We ran HISS on monoclinic NiCoZr₂(010) surface in P2₁/m (4.0 Å slab) and found that its workfunction is 3.94 eV.
When tetragonal In₂AgAu₆(100) surface in P4₂/mnm (17.8 Å slab) is calculated with HSE06 hybrid DFT, the workfunction is 4.43 eV.
When monoclinic AlZnLa(110) surface in C2/m (3.9 Å slab) is calculated with r2SCAN+SOC, the workfunction is 3.25 eV.
We ran GGA-PBEsol on tetragonal Ga₄CuY₅(101) surface in P4/mmm (13.7 Å slab) and found that its workfunction is 3.60 eV.
We ran r2SCAN-L on cubic GaNiPdSc(110) surface in F4̄3m (10.9 Å slab) and found that its workfunction is 3.87 eV.
When the (100) surface of Y2ZrP3 in I4/mmm (5.8 Å film) is calculated with HSEsol+SOC, the workfunction is 3.75 eV.
We ran r2SCAN meta-GGA on rhombohedral Y₅P₄Sb(112̄0) surface in R3̄m (6.0 Å slab) and found that its workfunction is 3.87 eV.
When tetragonal RhIr₈(100) surface in I4/mmm (16.2 Å slab) is calculated with r2SCAN meta-GGA, the workfunction is 4.89 eV.
We ran r2SCAN meta-GGA on a neutral Se vacancy (site 7 of 7) in a sheet of Hf2Ti2Se7Te (36-atom cell) and found that its workfunction is 5.06 eV.
We ran vdW-DF3-opt1 on the (100) surface of MoPt2 in Immm (5.5 Å film) and found that its workfunction is 5.29 eV.
We ran r2SCAN+rVV10 on tetragonal InCo₂Ti₂(101) surface in P4/mbm (10.7 Å slab) and found that its workfunction is 3.83 eV.
When a (001) film of Sc2NiAl4Si2 (about 9 Å thick (on the ordered crystal's own axes)) is calculated with GGA-PBEsol, the workfunction is 3.32 eV.
We ran HSE06 hybrid DFT on hexagonal Mo₂HfN₃(101̄0) surface in P6₃22 (4.3 Å slab) and found that its workfunction is 3.33 eV.
When trigonal Sc₃Sb₂S(112̄0) surface in P3̄m1 (3.9 Å slab) is calculated with r2SCAN meta-GGA, the workfunction is 3.78 eV.
When tetragonal TaAs₂(101) surface in I4/mmm (9.5 Å slab) is calculated with GGA-PBEsol, the workfunction is 4.77 eV.
When tetragonal PdLaSb₂(100) surface in P4/nmm (4.5 Å slab) is calculated with HSE06 hybrid DFT, the workfunction is 4.11 eV.